Calculated properties

Compound; System; Theory; Remark; Adsorption energy penalty vs. the clean surface (positive = weaker binding) [eV]
adsorbed CH3CHOH on Mo(110) (cyclopentadienyl precoverage 2.3 nm⁻²); slab area 1.75 × 10⁻¹⁴ cm² per cell; optB88-vdW//rev-vdW-DF2; "the same calculation in rev-vdW-DF2 missed its lab check on clean surfaces; the clean surface's cell may differ in width"; 0.13